Calculated properties

[r2SCAN+rVV10 with HSE06 band edges] BiCa₂F (P2₁/c, No. 14), O substituting for Bi, at the defect's most favorable μ limit: defect formation energy at mid-gap = 2.37 eV